rutile TiO2, (111) film at -2% biaxial strain, space group C2/m, the ideal rutile cell's axes a ≤ b; PBEsol on r2SCAN+rVV10 geometries (remark: not checked against measurements); average titanium Born charge along a: 6.43 e; avg. Ti Born effective charge (BEC, bb component): 6.43 e; mean Z*cc(Ti): 7.56 e; average oxygen Born charge along a: -3.22 e; avg. O Born effective charge (BEC, bb component): -3.22 e; mean Z*cc(O): -3.78 e